We ran sX-LDA on Mo4 S1 Se6 Te1 in P3m1, no. 156 and found that its theoretical widest gap near the Fermi level is 0.492 eV and its theoretical gap between filled and empty levels is 0.492 eV.